Compound; System; Theory; Remark; Result
transfer of N(CH3)2 from adsorbed Al(N(CH3)2)F to the Al-terminated Al3Ta(110) surface leaving adsorbed AlF; -; harmonic transition-state theory on rev-vdW-DF2; this method missed its lab check on barriers; "log10 of the forward rate constant in s⁻¹ at 200 °C 1.6; log10 of the forward rate constant in s⁻¹ at 300 °C 3.7; log10 of the forward rate constant in s⁻¹ at 400 °C 5.1; log₁₀(k_−1/s⁻¹), reverse step, per site with θ = 1 for each reacting adsorbate, T = 300 °C 8.6"
bare, unpassivated NiSi(010) (space group No. 62, Pnma setting, b shortest); "Cl atom (bonded to Si of the surface; one of 2 alike) of reacted SnCl4 (split into Cl2Sn (on Ni and Si) and 2 × Cl (on Si)), coverage 0.89 per nm²"; r2SCAN on r2SCAN+rVV10 geometries; "the thin slab distorts; the surface is metastable, as it has a lower form; other products may be lower"; "net Bader charge of the chlorine atom in the ground state -0.76 e; final-state Bader charge of Cl, including the core-hole charge -0.09 e; number of electrons gained by the adsorbate on core-hole formation from Bader analysis, which overestimates the charge transfer 0.46"
amorphous MoO3 surface bearing 4.1 OH groups per square nanometer, a model of the native oxide on Mo metal; inhibitor layer of acetic acid (bound by AcOH + OH* → C2H3O2* + H2O), 1.46 nm² cell; rev-vdW-DF2//r2SCAN+rVV10; "r2SCAN+rVV10 missed its lab check on layers' densities and losses; one patch of a glass that a learned potential made; the full layer is unfavourable at 200 °C and 100 Pa"; reaction energy per added molecule from 3.4 to 4.1 per nm² 0.58 eV
wurtzite Al0.67Sc0.33N with Si on 8.33% of the cation sites and C on 8.33% of the anion sites; stress-free, one quasi-random Al28Sc16Si4C4N44 cell; r2SCAN+rVV10; this method missed its lab check; "ε∞,⊥ 5.25; electronic dielectric constant along [0001] 5.55"